First-principles data

Within r2SCAN, Mo₃Si (#223) (Cr₃Si prototype, [100] tensile loading, all other stresses zero) is found to have a strain energy at 15% tensile strain of 287.4 meV/atom and a strain energy at 17.5% tensile strain of 364.9 meV/atom.
Al on Hf's site next to Y on Hf's site in HfZrO4 (Pc) (polar orthorhombic phase, Hf and Zr in alternate (001) planes, charge -1, spin 1/2, about C1 symmetry, nucleus: Zr with 7 O at 2.06 to 2.33 Å, 3.62 Å from the atom with the most spin) was studied in DD-PBE0 on HSE06 geometries (remark: this charge is never the stable one; the isotropic part lacks core polarization), where its b(⁹¹Zr) (axial hf coupling, A∥ = a + 2b) equals -0.47 MHz.
Within HSE06 (partly with r2SCAN force constants) + T-matrix and Boltzmann transport, Mn on Sn's site in rutile SnO2 (P42/mnm) (neutral, 3 unpaired electrons, 1e20 defects/cm³) (remark: the same calculation in r2SCAN missed its lab check; leaves out scattering by the defect's spin or reorientation) is found to have an average mass-only phonon-defect scattering rate at 1.5 THz of 0.22 ns⁻¹, an average mass-only phonon-defect scattering rate at 2 THz of 0.72 ns⁻¹, an average mass-only phonon-defect scattering rate at 3 THz of 4.5 ns⁻¹, an average mass-only phonon-defect scattering rate at 4 THz of 21 ns⁻¹, an average mass-only phonon-defect scattering rate at 6 THz of 43 ns⁻¹ and an average mass-only phonon-defect scattering rate at 8 THz of 31 ns⁻¹.
An Os dopant on a Hf site in monoclinic HfO₂ (charge -1, spin 1/2, about C1 symmetry, nucleus: Os with 6 O at 2.01 to 2.21 Å, part of the defect and with the most spin) was studied in PBEsol on HSE06 geometries (remark: transition-metal guests' couplings missed their lab check; much of the isotropic part may be the PAW potential's error; the PAW potential made test molecules' isotropic parts too large; the orbital term is left out, and may be large; the isotropic part lacks core polarization), where its isotropic hyperfine interaction constant for the osmium-189 nucleus equals -116 MHz.
gaseous W(NtBu)2(NMe2)2 (name: bis(tert-butylimido)bis(dimethylamido)tungsten (BTBMW)) was studied in G0W0@ωB97X-D3(BJ)//ωB97X-D3(BJ) (remark: not checked against measurements), where its binding energy of the occupied level numbered 13 from the HOMO, degenerate sets counted once equals 13.6 eV, its binding energy of the occupied level numbered 14 from the HOMO, degenerate sets counted once equals 14.8 eV, its binding energy of the occupied level numbered 15 from the HOMO, degenerate sets counted once equals 14.9 eV, its binding energy of the occupied level numbered 16 from the HOMO, degenerate sets counted once equals 15.2 eV, its binding energy of the occupied level numbered 17 from the HOMO, degenerate sets counted once equals 15.3 eV and its binding energy of the occupied level numbered 18 from the HOMO, degenerate sets counted once equals 15.6 eV.
The Y-Y pair (Y_Ge–Y_Ge) in alpha-quartz GeO₂ (most stable configuration of each charge state) was studied in HSE06 (remark: depends on the cell's size; not checked against measurements), where its change in defect formation energy at -1.5% volumetric strain under hydrostatic deformation, charge state 0 equals 80 meV, its change in defect formation energy at +1.5% volumetric strain under hydrostatic deformation, charge state 0 equals -81 meV, its change in defect formation energy at -2% biaxial strain in the (001) plane for charge state 0 equals 126 meV, its change in defect formation energy at +2% biaxial strain in the (001) plane for charge state 0 equals -155 meV, its change in defect formation energy at -1% strain under uniaxial stress along [100] for charge state 0, most favorable orientation equals -27 meV and its change in defect formation energy at +1% strain under uniaxial stress along [100] for charge state 0, most favorable orientation equals -54 meV.
W diffusion along the coincidence interface of Ru(0001) with Al-terminated α-Al2O3(0001) (3:1 heterointerface supercell, azimuthal angle 30°, misfit strain of -1.6% and -1.6% accommodated in Al₂O₃) was studied in PBEsol (remark: the same calculation in r2SCAN missed its lab check; an idealized interface; the cell's two interfaces act on each other across the thin layer), where its E(substitutional W) − E(most stable W state there) equals 0.00 eV.
Cleavage along a (001) plane doped with Nb at Mo sites in MoSi₂ (#139) (C11b-type structure, Nb coverage 2.44 nm⁻² (1 per 4 in-plane primitive cells), neutral supercell, cut across a 1.33 Å interplanar gap, both faces Si-terminated) was studied in r2SCAN, where its traction at a rigid opening displacement of 2.2 Å equals 5.18 GPa.
Within r2SCAN on HSE06 geometries, the Al-N pair (Al_Y–N_O) in cubic Y₂O₃ (#206) (charge +2, spin 1/2, on the Y site with 6 O at a mean 2.28 Å, about C1 symmetry, nucleus: O with 4 Y at 2.24 to 2.34 Å, 3.07 Å from the atom with the most spin) (remark: in a test radical the isotropic part was over 25% off the all-electron value) is found to have an a_iso(¹⁷O) of -3.28 MHz and an anisotropic ¹⁷O hyperfine coupling constant b (A∥ = a + 2b) of -2.05 MHz.
An O atom (bonded to 3 In and 1 Zn; 2.44 Å from the defect) at an O vacancy (charge +2; the missing O was bonded to 2 In and 2 Zn; nearest metals In at 2.1 Å, Zn at 2.2 Å, In at 2.6 Å, Zn at 2.8 Å and In at 3.4 Å) in non-crystalline In–Ga–Zn oxide with [In]:[Ga]:[Zn] = 5:1:3 was studied in LAK on r2SCAN geometries (remark: such values missed their lab check; a learned potential made the glass), where its ¹⁷O QCC (C_Q) equals 4.09 MHz.
Pd_2 on the (101) surface of α-cristobalite SiO₂ bearing 4.9 F atoms per nm² (adsorbed without reacting with the surface) was studied in HSE06+D3(BJ)//r2SCAN+rVV10 (remark: the same calculation in r2SCAN+rVV10 missed its lab check), where its energy of the non-flat (heaped or upright) geometry referenced to the flat-lying geometry equals 0.14 eV.
Within transition-state theory with Eckart tunneling on r2SCAN-D4//ωB97X-D3(BJ), the gas-phase protolysis Rh(hfac)(CO)2 + (CH3)2NNH2 → Rh(CH3N(CH3)NH)(CO)2 + Hhfac (Hhfac: hexafluoroacetylacetone (enol), hfac: hexafluoroacetylacetonate) (remark: the same calculation in ωB97M-V missed its lab check on rates; a lower saddle may exist; one step's saddle wasn't found in DFT) is found to have a log₁₀ of the second-order rate constant (cm³ molecule⁻¹ s⁻¹) in the infinite-pressure limit at 100 °C of -21.2, a log₁₀ of the second-order rate constant (cm³ molecule⁻¹ s⁻¹) in the infinite-pressure limit at 200 °C of -20.0, a log₁₀ of the second-order rate constant (cm³ molecule⁻¹ s⁻¹) in the infinite-pressure limit at 300 °C of -19.3 and a log₁₀ of the second-order rate constant (cm³ molecule⁻¹ s⁻¹) in the infinite-pressure limit at 400 °C of -18.7.
Within r2SCAN+rVV10 with HSE06 band edges, a Pt dopant on a Bi site in α-Bi₂Te₃ (chemical potentials referenced to the elemental phases) (remark: not checked against measurements) is found to have an E_form (EF at midgap) of 0.79 eV and a q minimizing the formation energy E_f(q) at EF = Eg/2 above the VBM of 1 e.
Within r2SCAN-D4//ωB97X-D3(BJ), the gas-phase abstraction Sc(Me-amd)3 + H → Sc(CH3NC(CH2)NCH3)(Me-amd)2 + H2 (Me-amd: N,N'-dimethylacetamidinate) (remark: the same calculation in ωB97M-V missed its lab check on activation energies) is found to have an activation enthalpy at 298 K relative to the separated reactants on the doublet surface of -0.4 kJ/mol.
Within r2SCAN+rVV10 on r2SCAN geometries, a single interstitial Cd atom in a-Si₃N₄ (charge state +1, EF at midgap, averaged over the lowest-energy site of each cell) (remark: not checked against measurements; a learned potential made the glass; the guest binds to a flaw of the glass in some cells; charge or spin leaves the guest in some cells) is found to have a solution energy with bulk cadmium as the reference state of 1.67 eV and a dissolution energy with respect to a free Cd atom of 0.34 eV.
Within r2SCAN, the Pd₂Si(101̄0) surface (#189) (Fe2P-type structure, 16.8 Å slab, relaxed in the 1×1 cell, cut between atomic planes 1.49 Å apart, with Pd and Si outermost on one side and Pd on the other, on the side cut with Pd and Si outermost, for the Pd atom 0.37 Å below the outermost atom) (remark: may depend on the slab's thickness; the slab may have begun to change phase, so it may depend on the thickness) is found to have an atomic displacement along the outward surface normal from the bulk-truncated position of -0.33 Å, an in-plane displacement from the bulk position of 0.11 Å, a Bader charge of -0.47 e and a shortest Pd-Si interatomic distance of 2.396 Å.